Calculated properties

Within LDA, CrSe6Ti5 (space group P-31m) (remark: doubtful: it includes the strain energy of another functional's geometry) is found to have an energy of mixing from TiSe and CrSe in the P63/mmc structure of 20.64 meV/atom.
Cr5Se6Ti (space group P-31m) was studied in PBEsol+SOC (remark: doubtful: the cell and its end members may not have kept one structure), where its energy of mixing from TiSe and CrSe in the P63/mmc structure equals 12.22 meV/atom.